{"formula": "Hg2SiSe4", "sg": "I-4", "xc": "r²SCAN+rVV10 shifted to the HSE06 gap", "calculated absorption onset relative to the band gap [eV]": 0.11, "absorption threshold for vertical transitions at α = 10 μm⁻¹ [eV]": 2.64, "α_dir(589 nm) [per μm]": 3.8, "ideal solar cell efficiency η (thickness L = 0.5 μm, direct absorption) [%]": 25.3}
{"formula": "Eu2H3Cl", "sg": "P-3m1", "xc": "r2SCAN", "elastic constant C11 [GPa]": 91.2, "elastic constant C12 [GPa]": 30.5, "elastic constant C13 [GPa]": 21.0, "elastic constant C33 [GPa]": 72.4, "elastic constant C44 [GPa]": 29.1, "elastic constant C14 [GPa]": 11.1}
{"formula": "Nb6PdGa", "sg": "Pm-3", "xc": "r2SCAN", "net spin moment [μB per atom]": 0.21}
{"formula": "Mn2OF3", "sg": "No. 38", "xc": "r²SCAN+U", "electron occupation of the 3d subshell per manganese atom": 5.0, "EF-referenced center of mass of the occupied Mn 3d partial DOS [eV]": -3.63, "electron occupation of the 2p subshell per oxygen atom": 5.1, "EF-referenced center of mass of the occupied O 2p partial DOS [eV]": -3.69, "electron occupation of the 2p subshell per fluorine atom": 5.7, "EF-referenced center of mass of the occupied F 2p partial DOS [eV]": -5.71}
{"formula": "Sr3SiH2", "sg": "Cmcm", "xc": "HSE06", "calculated band gap Eg [eV]": 0.79}
{"formula": "In2Ga2Sn", "sg": "No. 12", "xc": "r2SCAN", "abs. cross section per particle volume (small sphere in water, 400–700 nm) [μm²/μm³]": 4.5, "abs. cross section per particle volume (small sphere in water, 700–1350 nm) [μm²/μm³]": 1.2}
{"formula": "TaCoRu", "sg": "No. 194", "xc": "r2SCAN", "density of states at the Fermi energy including spin-orbit interaction [per eV per atom]": 0.55, "atomisation energy per atom including spin-orbit effects [eV/atom]": 6.32}
{"formula": "ScNiPtSn", "sg": "No. 216", "xc": "r2SCAN", "scandium 3d density of states at the Fermi energy per eV per scandium atom": 0.50, "nickel 3d density of states at the Fermi energy per eV per nickel atom": 0.74, "platinum 5d density of states at the Fermi energy per eV per platinum atom": 0.27, "tin 5s density of states at the Fermi energy per eV per tin atom": 0.042, "tin 5p density of states at the Fermi energy per eV per tin atom": 0.36}
{"formula": "Na2CaPuF8", "sg": "No. 119", "xc": "r2SCAN", "Pu–F nearest-neighbor distance [Å]": 2.26, "Ca–F nearest-neighbor distance [Å]": 2.35, "Na–F nearest-neighbor distance [Å]": 2.40}
{"formula": "GePS", "sg": "No. 52", "xc": "r²SCAN+rVV10", "conduction-band mass along the layers [m_0]": 1.1, "electron density-of-states effective mass [m_0]": 1.6, "effective density of states at the conduction band edge at 300 K [cm⁻³]": 5.2e+19, "splitting between the lowest and second-lowest conduction bands [eV]": 0.22, "hole eff. mass [m_0]": 0.77, "in-plane hole effective mass m*h,∥ [m_0]": 0.85}
{"formula": "Hf3Ru5B2", "sg": "No. 127", "xc": "r2SCAN", "cell volume per atom [Å³/atom]": 13.9}
{"formula": "Na2PdO2", "sg": "No. 71", "xc": "r2SCAN", "ΔE(VB1–VB2) [eV]": 0.93}
{"formula": "Rb2LaYTe4", "sg": "No. 10", "xc": "r²SCAN+rVV10", "ΔEf [eV/atom]": -1.70}
{"formula": "Am6TeO12", "sg": "R-3", "xc": "r2SCAN", "cell volume per atom [Å³/atom]": 14.9}
{"formula": "C14H13CoNO7", "sg": "No. 2", "xc": "HSE06", "calculated band gap Eg [eV]": 3.06}
{"formula": "C7H7FN2S", "sg": "No. 14", "xc": "r²SCAN+rVV10", "electron band mass [m_0]": 4.40}
{"formula": "CsKNbF6", "sg": "P-31c", "xc": "r2SCAN", "μ_0M_s [T]": 0.058}
{"formula": "Sc2Pt2InGa3", "sg": "No. 8", "xc": "r2SCAN", "density of states at the Fermi energy including spin-orbit interaction [per eV per atom]": 0.36}
{"formula": "K2La2USe6", "sg": "No. 12", "xc": "r²SCAN+rVV10", "ΔEf [eV/atom]": -1.91}
{"formula": "CeBiO2Cl2", "sg": "No. 99", "xc": "r²SCAN+U", "300 K effective density of valence-band states NV [cm⁻³]": 2.2e+21, "E(VB) − E(VB−1) in the spin channel of the valence-band maximum [eV]": 2.20, "absolute VBM↑–VBM↓ separation [eV]": 2.25}
{"formula": "MoRh", "sg": "No. 123", "xc": "r2SCAN", "electron occupation of the 4d subshell per molybdenum atom": 5.1, "EF-referenced center of mass of the occupied Mo 4d partial DOS [eV]": -2.84, "electron occupation of the 4d subshell per rhodium atom": 8.1, "EF-referenced center of mass of the occupied Rh 4d partial DOS [eV]": -3.24}
{"formula": "Hf2Pd3", "sg": "No. 63", "xc": "r2SCAN", "real permittivity ε′ at 633 nm": 2.5, "imaginary part of the dielectric constant at a wavelength of 633 nm": 8.5}
{"formula": "BaPtSb", "sg": "No. 109", "xc": "r²SCAN+rVV10", "reflectance at a wavelength of 450 nm [%]": 30, "reflectance at a wavelength of 550 nm [%]": 40, "reflectance at a wavelength of 633 nm [%]": 43, "reflectance at a wavelength of 650 nm [%]": 46}
{"formula": "Pu5Os3", "sg": "No. 140", "xc": "r2SCAN", "density of states at the Fermi energy including spin-orbit interaction [per eV per atom]": 1.60}